Within harmonic transition-state theory on optB88-vdW//rev-vdW-DF2, the reaction Ru(cymene)(tmm)* → Ru(cyclo[C(CH(CH3)2)CHCHC(CH2)CHCH])(tmm)* + H* on Ru(0001) precovered with 7.5 NH per nm² (1.59 nm² cell, cymene: p-cymene, tmm: trimethylenemethane) (remark: the same calculation in rev-vdW-DF2 missed its lab check on clean surfaces' barriers; the layer has a lower arrangement that the search missed; may be too fast, as any rise to the separated fragments isn't counted) is found to have a log10(k1/s⁻¹), forward step, T = 200 °C of 2.8, a log10(k1/s⁻¹), forward step, T = 300 °C of 4.4 and a log10(k1/s⁻¹), forward step, T = 400 °C of 5.6.

Within HSE06-D3//r²SCAN+rVV10, InMe3 adsorbed on bare amorphous Al2O3 (coverage 0.90 per nm², reacted: split into InC2H6 (on O) and CH3 (on Al), 1 In-C bond opened) (remark: not checked against measurements; one small patch, and a learned potential made the glass; other products may be lower) is found to have a reaction energy for chemisorption from the gas, with reaction at the surface (negative = exothermic) of -2.35 eV.

an O vacancy near an interface of the HfO2/SiO2/Si(110) stack (0.2 Å into the amorphous SiO2 from interface 1, the upper (110) face of Si against SiO2, at a site bonded to 2 Si) was studied in HSE06 (remark: one site in one model), where its integrated spin density in charge state +2 equals 0.00 Bohr magnetons and its smallest Si-Si interatomic distance across the vacant site (charge state +2) equals 4.07 Å.

Within PBEsol at r²SCAN's lattice, the P_C-Si_C associate in 4H-SiC (4H polytype, charge +1, Cs symmetry, local vibrational mode: the 2nd highest of 3, in a phonon gap) (remark: its lab check passed, but had no case like this) is found to have a harmonic vibrational wavenumber of 658 cm-1.

An O atom (bonded to 1 In and 3 Zn at 2.06 to 2.20 Å) in amorphous In-Zn-O with In:Zn = 1:2 (defect-free, quenched sample 7) was studied in LAK on r²SCAN geometries (remark: such values missed their lab check; a learned potential made the glass), where its ¹⁷O quadrupolar coupling constant C_Q equals 4.61 MHz.

a single S atom inserted into amorphous Ta4N5 (mean over cells, most stable site half filled in equilibrium with ideal triplet S2 gas) was studied in PBEsol on rescaled r²SCAN geometries (remark: not checked against measurements; a most stable site has a host atom moved to another place, and a lower one may have been missed; a site's energy may be too low, if the glass itself settled; a learned potential made the glass), where its decadic logarithm of the 25 °C gas pressure in bars equals -65.6, its decadic logarithm of the 100 °C gas pressure in bars equals -50.4 and its decadic logarithm of the 400 °C gas pressure in bars equals -23.5.

adsorbed C atom on Cl-precovered Mo(110), Cl precoverage 8.9 × 10¹⁴ cm⁻² (1.12 nm² cell) was studied in optB88-vdW//rev-vdW-DF2 (remark: the same calculation in rev-vdW-DF2 missed its lab check on clean surfaces; the surface itself rearranges; the layer rearranges into a higher form than its reference, and a lower one may exist), where its formation energy w.r.t. CH4(g) + H2(g) equals 1.21 eV and its ΔE_ads relative to the clean surface (positive = weaker adsorption) equals 0.29 eV.

An O atom (bonded to 1 H at 0.96 Å, 1 Zn at 2.20 Å and 1 In at 2.21 Å; bonded to the added H; 4.7 Å into the amorphous InGaZnO4 from the interface) at a Ga vacancy with added 2 H (charge -1; 2.3 Å into the amorphous InGaZnO4 from the interface) in a stack of amorphous Al2O3/amorphous InGaZnO4 heterostructure was studied in PBEsol ΔSCF on HSE06 geometries (remark: atoms' shifts narrowly missed their lab check; one small model of the interface; includes a wider rearrangement of the stack; an unsure alignment; the passivant doesn't stay bonded at the defect), where its O 1s BE shift (reference: mean peak position inside the amorphous InGaZnO4, defect absent) equals 1.16 eV, its initial-state term of the O 1s XPS chemical shift, measured from the mean peak position within the amorphous InGaZnO4 layer of the model without the defect equals 0.42 eV and its final-state contribution to the O 1s core-level shift relative to the mean line inside defect-free amorphous InGaZnO4 equals 0.74 eV.

an adsorbed B atom on NiSi2(111) with Si termination (2.0 B atoms/nm², most stable site) was studied in r²SCAN+rVV10 on rescaled rev-vdW-DF2 geometries (remark: the same calculation in rev-vdW-DF2 missed its lab check on pure metals), where its boron adsorption energy ΔE_ads referenced to BH3(g) − 3/2 H2(g) (negative values are exothermic) equals 0.96 eV.

the reactant complex of the gas-phase ligand exchange Rh(hfac)(CO)2 + BH3 → RhH(CO)2 + BH2OC(CF3)(CHC(CF3)(O)) (singlet; hfac: hexafluoroacetylacetonate) was studied in ωB97X-D3(BJ), where its entropy change from the isolated reactants at 298 K and 1 bar equals -133.9 J/(mol K), its length of the additional Rh-B bond between the two reactants equals 2.42 Å, its Rh-B Mayer bond order (extra bond between the reactants) equals 0.38 and its overall charge on the first reactant's atoms by Hirshfeld (stockholder) partitioning equals 0.28 e.

A Zn atom (neighbours O at 1.93, 1.97, 1.99 and 2.06 Å; nearest metal Ga at 3.10 Å) in amorphous oxide with a metal composition of In:Ga:Zn = 3:2:1 (defect-free, quenched sample 8) was studied in HSE06 ΔSCF on r²SCAN geometries (remark: not checked against measurements; a learned potential made the glass), where its ΔBE(Zn 2p) relative to the Zn mean in the defect-free film equals 0.06 eV.

the reaction IrH(CO)4* → Ir(CO)4* + H* on Ir(111) precovered with 5.8 CO per nm² (1.03 nm² cell) was studied in RPBE//rev-vdW-DF2 (remark: the layer rearranges into a higher form than its reference, and a lower one may exist; only an estimate, as no saddle converged; the clean surface's value is doubtful), where its TS energy shift, covered minus clean surface, gas-referenced equals 1.91 eV.

Within r²SCAN+rVV10, Ag6 supported on trimethylsilylated α-cristobalite SiO2(101) with OSiMe3 and OH surface densities of 2.4 and 2.4 nm⁻², respectively (lowest form found, unreacted with the surface) (remark: this method missed its lab check; may include a change of the surface itself; an atom lies within the surface) is found to have an excess energy per atom relative to the bulk metal of 1.35 eV, a binding energy per atom relative to free atoms (positive = bound) of 1.82 eV, a fragmentation energy into adsorbed clusters of 4 and 2 atoms of 1.57 eV and a fragmentation energy into adsorbed clusters of 3 and 3 atoms of 2.42 eV.

Si–Sb bond cleavage in SiF3–SbH2 (cluster model of Sb-doped Si) by aqueous OH⁻ (3 further explicit waters, etchant at 1 mol/L, associative path) was studied in ωB97M-V/SMD//B3LYP-D4 (remark: this method missed its lab check), where its relative electronic energy of the pre-reactive complex (separated reactants set to zero) equals -19.1 kJ/mol, its electronic energy of INT1 (adduct) relative to the isolated reactants equals -143.4 kJ/mol, its electronic energy of the second transition state (Si–Sb bond breaking) with respect to the isolated reactants equals -103.4 kJ/mol, its electronic energy of the second intermediate (bond cleaved, new group on the central atom) relative to the separated reactants equals -118.2 kJ/mol, its ΔE(TS3, H transfer) relative to isolated reactants equals -104.6 kJ/mol and its electronic energy of the third intermediate, bond-cleaved species carrying a new group on the central atom, measured from the separated reactants equals -100.9 kJ/mol.

an antiparallel bilayer of CdI2-type ZnCl2 on PtS2 in AbC BaC stacking (sites lettered from the bottom, anions in capitals, strained to a common lattice) was studied in r²SCAN+rVV10 (remark: not checked against measurements), where its ΔE vs. AbC AcB stacking equals -0.85 meV per unit cell, its vdW gap d_vdW (atomic plane to atomic plane) equals 3.115 Å, its electrostatic potential difference (vacuum above minus vacuum below) equals 122.2 mV, its wavenumber of the rigid-layer breathing mode equals 32.5 cm-1 and its areal density of electrons transferred from the bottom to the top layer equals -3.15 ×10¹² cm⁻².

H3PO4 attack on a Sn(OH)2F-OSn(OH)3 cluster representing SnO2 with Sn–O bond rupture in aqueous medium (3 further explicit waters, etchant at 1 mol/L, a path on which the metal first binds the new group) was studied in ωB97M-V/SMD//B3LYP-D4 (remark: this method missed its lab check; includes the metal's uptake of water; the metal may hold too few waters; forms with a further bridge, which can be much lower, were left out), where its G_rel of the reactant complex (RC) at 25 °C, with the infinitely separated reactants set to zero equals -92.6 kJ/mol, its G_rel of the Sn–O bond-forming, H-transfer transition state TS1 (25 °C, zero at separated reactants) equals -87.7 kJ/mol, its intermediate free energy referenced to the free reactants (bond not yet broken, entering group other than water bonded to the metal, 25 °C) equals -138.8 kJ/mol and its Gibbs free energy of the product complex relative to the separated reactants at 25 °C equals -103.0 kJ/mol.

(10-13) twin-boundary diffusion of interstitial Cu in WC-type TaN was studied in RPBE (remark: not checked against measurements), where its migration barrier along [1-210] equals 1.39 eV and its migration barrier along [30-3-2] equals 5.55 eV.

Within HSE06-D3(BJ)//r²SCAN+rVV10, the etch step (*N)2(*NH)SiF + HF(g) + HF(g) → (*N)2SiF2···*NH2 + HF(g) (HF adding across the Si-N back bond (to *NH), with a second HF as the proton's relay) on β-Si3N4(0001) surface with 6.0 NH2 and 6.0 NH groups per nm² (1.50 nm² cell) (remark: not checked against measurements) is found to have a ΔE (separated reactants → separated products) of 0.20 eV, an energy change from the separated reactants to the products as adsorbed, desorption not included of -0.49 eV and an E_des(product) of 0.69 eV.

A Cl atom (in BCl2; bonded to B, and to Al of the surface) of the adsorbed product of the step BCl3 → BCl2* + Cl* on bare Al(111) slab (coverage 0.91 per nm²) was studied in PBEsol ΔSCF on r²SCAN+rVV10 geometries (remark: its lab check passed, but had no case like this; the product may have lower forms), where its Cl 2p3/2 binding energy (referenced to the Fermi level, calibrated to one measured line) equals 199.51 eV.

Within RPBE//rev-vdW-DF2, the reaction Mo((CH3)3CN)2(N(CH3)2)2* → Mo((CH3)3CN)2(N(CH3)2)* + N(CH3)2* on Si-terminated tetragonal MoSi2(112) precovered with 19.4 Mo per nm² (1.65 nm² cell) (remark: an adsorbed state may be short-lived; no saddle, as the path falls straight to the products; the top lies below the separated reactants or products) is found to have an E_max(proposed path) − E(adsorbed reactant) of -0.02 eV.

Within HSE06 on r²SCAN geometries, an H atom (neighbours Ga at 1.54 Å (which has 3 O); nearest O at 2.77 and 2.82 Å) at an O vacancy holding one H (charge -1; as H on metal; the missing O was bonded to 3 Ga; nearest metals Ga at 1.5 Å, Ga at 1.9 Å, Ga at 2.0 Å, Zn at 2.5 Å and Zn at 3.4 Å) in amorphous Ga-Zn oxide (Ga:Zn = 1:2) (remark: such values missed their lab check, which had only other elements; a learned potential made the glass; it may ionize in a larger cell; metals trap two of the electrons, and in HSE06 such forms are almost never as stable as charge +1) is found to have an electric quadrupole coupling constant C_Q of the ²H nucleus of 0.079 MHz and a quadrupolar asymmetry parameter ηQ of 0.01.

Within HSE06-D3(BJ)//r²SCAN+rVV10, the reaction Ti* + 4 F* + 4 H2(g) → Ti vacancy + TiH4(g) + 4 HF(g) at a top Ti atom (originally bonded to 4 O and 2 F) on fluorinated anatase TiO2(101) with an F coverage of 10.3 nm⁻² (1.16 nm² cell) (remark: r2SCAN+rVV10 missed its lab check on which materials etch) is found to have an overall reaction energy, normalised to the number of atoms removed of 12.07 eV.

Within binary-encounter-Bethe (BEB) theory on G0W0 levels//ωB97X-D3(BJ), gaseous Ge(OMe)3 (name: trimethoxogermanium) (remark: not checked against measurements) is found to have a total electron impact ionisation cross-section at 70 eV of 17.7 Å², a total electron impact ionisation cross-section at 100 eV of 17.5 Å², a total electron impact ionisation cross-section at 200 eV of 14.3 Å², a total electron impact ionisation cross-section at 500 eV of 8.53 Å² and a total electron impact ionisation cross-section at 1000 eV of 5.21 Å².

the TS of the oxidative addition PtCl2(CO)(g) + HBr(g) → PtHBrCl2(CO)(g) (singlet path) was studied in ωB97X-D3(BJ), where its length of the breaking Br–H bond equals 2.00 Å, its Mayer bond order of the scissile bromine–hydrogen bond equals 0.31, its forming Pt–Br bond length equals 2.40 Å, its Mayer bond order of the forming Pt-Br bond equals 0.74, its forming Pt–H bond length equals 1.57 Å and its Mayer bond order of the forming Pt-H bond equals 0.70.

Within ωB97M-V//ωB97X-D3(BJ), GeH3I + HI → GeH2I2 + H2 (gas-phase protonolysis) is found to have an enthalpy of reaction at 298 K of -60.6 kJ/mol, a free enthalpy of reaction ΔrG at 100 °C and 1 bar of -52.1 kJ/mol, a free enthalpy of reaction ΔrG at 200 °C and 1 bar of -49.9 kJ/mol, a free enthalpy of reaction ΔrG at 300 °C and 1 bar of -47.9 kJ/mol and a free enthalpy of reaction ΔrG at 400 °C and 1 bar of -46.0 kJ/mol.

Within PBEsol, Pd2Si (P-62m) (Fe2P-type structure, in shear on (11-20) along [0001], other stresses relaxed) is found to have a true shear stress at a shear strain of 15.8% of 12.9 GPa, a true shear stress at a shear strain of 16.6% of 12.4 GPa and a true shear stress at a shear strain of 17.5% of 11.0 GPa.

interstitial O at the coincidence interface of RhAl(110) with O-terminated α-quartz SiO2(0001) (one solute atom per 1.25 nm², matched at 10:6 surface cells, rotated by 0°, SiO2 strained by 0.9% and -1.1%) was studied in r²SCAN (remark: not checked against measurements; an idealized interface, with no sites tried inside the SiO2; the partner has distorted; the conductor would break within itself first; the fracture surfaces are metastable; the bare oxygen-rich face may have a lower form), where its surface segregation energy of an interstitial solute from bulk RhAl onto the RhAl fracture surface (< 0 when bound) equals -4.52 eV.

An O atom (bonded to 3 Ga; 2.80 Å from the defect) at an O vacancy holding one H (charge -1; as H on metal; the missing O was bonded to 3 Ga; nearest metals Ga at 1.4 Å, Ga at 1.5 Å, Ga at 2.6 Å, Ga at 2.8 Å and Ga at 3.4 Å) in a-Ga2O3 was studied in HSE06 on r²SCAN geometries (remark: such values missed their lab check; a learned potential made the glass; the structure isn't a minimum in HSE06; metals trap two of the electrons), where its ¹⁷O quadrupolar coupling constant C_Q equals 6.90 MHz.

Within DD-PBE0 on HSE06 geometries, the Sn_Si-Ni_i associate in Si (charge +1, spin 1/2, about Cs symmetry, nucleus: Si with 3 Si at 2.34 to 2.36 Å, 1 Ni at 2.38 Å and 1 Sn at 2.66 Å, 2.38 Å from the atom with the most spin, mean of 2 alike) (remark: sensitive to the k-mesh; the isotropic part lacks core polarization) is found to have an isotropic ²⁹Si hyperfine parameter A_iso of 1.80 MHz and a ²⁹Si dipolar hyperfine coupling T (A∥ = a_iso + 2T) of -4.42 MHz.

a threefold-coordinated Ge atom with one dangling bond and three Ge neighbours, near the interface between GeO2 and Ge(001) (1.5 Å into the Ge from interface 2, total charge 0, reaction: Ge• + H2O → Ge-OH + H) was studied in HISS (remark: one path at one site in one model; the end is hardly a minimum; not checked against measurements), where its reaction energy, ΔE equals 1.62 eV.

The C_O-Zr_Hf associate in baddeleyite-type HfO2 (charge -1, spin 1/2, on the O site with 4 Hf at a mean 2.20 Å, about C1 symmetry, nucleus: Hf with 6 O at 2.04 to 2.27 Å and 1 C at 2.27 Å, 2.27 Å from the atom with the most spin) was studied in r²SCAN on HSE06 geometries (remark: this charge is never the stable one), where its Voronoi atomic spin population ρ equals 0.082 electrons.

Within DD-r²SCAN, the Al_Sc-N_O associate in cubic Sc2O3 (Ia-3, No. 206) (in its lowest form at each charge) (remark: the supercell may bias an open shell's anisotropy; not checked against measurements) is found to have a lowest principal value of the force dipole tensor at defect charge q = 0 (positive when it dilates the crystal) of -9.0 eV, a middle principal value of the elastic dipole tensor Pij at q = 0 (positive = expands the crystal) of -8.0 eV and an elastic dipole tensor, max. principal value (q = 0, > 0 for expansion) of -4.4 eV.